* monoclinic Se (P21/c), (001) biaxial strain, ε = -1%: MACE-MPA-0+D3(BJ) (machine-learned potential) E_strained − E_unstrained 0.363 meV atom⁻¹, half-trace of the in-plane stress tensor (compression negative) -0.189 GPa
* MgCd4Se5 (I-4m2), +2% uniaxial deformation along [110], cell otherwise fixed: vdW-DF-cx E_strained − E_unstrained 2.100 meV atom⁻¹, uniaxial stress σ (positive in tension) 1.181 GPa